Relaxed structures from a DFT study of these cases:
- bulk wurtzite Zn0.67Mg0.33O; ordered alloy with zigzag chains of the rarer cation, stress-free
- bulk rock-salt ZrN; stress-free
- a shorted capacitor of wurtzite Zn0.67Mg0.33O (0001) between Zr-ended ZrN(111) electrodes; 8 cation planes thick, ordered alloy with zigzag chains of the rarer cation, rock-salt ZrN strained to fit the film, single domain

They can include metastable forms, forms that only their symmetry keeps from distorting, and reference structures, such as a clean host or a free molecule. Many lattices were held, and may come from another functional. Learned potentials proposed many of the starting structures, and made any amorphous part.

A periodic stack of film and electrode (8 Mg, 9 N, 24 O, 16 Zn and 12 Zr atoms), relaxed in r2SCAN+rVV10 with its third lattice vector free:
69
Lattice="5.6074 0 0 -2.8037 4.8578 0 -1.8285 0.13 31.6424" pbc="T T T"
Zn 2.971 2.157 0.004
Zn 0.18 2.683 0.004
O -2.774 4.842 1.884
O 2.826 1.575 1.967
O 0.026 3.256 1.968
Zn -0.907 1.611 2.529
Zn 1.897 3.218 2.537
Mg -0.923 4.843 2.53
O -0.917 1.604 4.519
O 1.886 3.239 4.531
O -0.943 4.85 4.507
Zn 2.814 1.604 5.101
Zn 0.004 3.235 5.103
Mg -2.795 4.855 5.119
O 2.821 1.603 7.104
O 0.002 3.254 7.105
O -2.767 4.87 7.082
Zn 1.892 3.247 7.634
Zn -0.911 1.616 7.687
Mg -0.924 4.863 7.724
O 1.904 3.282 9.617
O -0.902 1.603 9.691
O -0.954 4.87 9.713
Zn 2.81 1.665 10.202
Zn 0.049 3.242 10.202
Mg -2.813 4.846 10.35
O 2.815 1.708 12.179
O 0.114 3.277 12.18
O -2.77 4.857 12.365
Zn -0.925 1.721 12.712
Mg -0.818 4.893 12.706
Zn 1.88 3.207 13.016
O 1.992 0.096 14.633
O -0.937 1.785 14.656
Mg 0.092 0.181 15.01
O 1.901 3.318 15.072
Zn 2.952 1.539 15.626
Zn -0.18 3.36 15.627
Mg 1.925 3.406 17.332
Zn 1.699 0.248 17.439
Zn -0.705 1.617 17.432
O 1.897 3.354 19.333
O 1.906 0.12 19.422
O -0.907 1.749 19.418
Zr 2.831 1.754 20.55
Zr 0.039 3.363 20.549
Zr 0.019 0.111 20.561
N 3.756 0.128 21.783
N 0.965 1.735 21.78
N -1.831 3.363 21.782
Zr 1.897 0.12 23.138
Zr -0.906 1.743 23.119
Zr 1.896 3.365 23.117
N 0.031 0.123 24.463
N 2.83 1.736 24.464
N 0.026 3.364 24.469
Zr 3.784 0.117 25.789
Zr 0.958 1.757 25.794
Zr -1.857 3.349 25.792
N 1.905 0.122 27.142
N -0.912 1.74 27.148
N 1.891 3.359 27.148
Zr 2.834 1.755 28.407
Zr 0.034 3.346 28.405
Zr -2.784 4.973 28.387
O 3.772 0.122 29.544
O 0.96 1.696 29.468
O -1.839 3.406 29.473
Mg 0.686 4.983 31.562
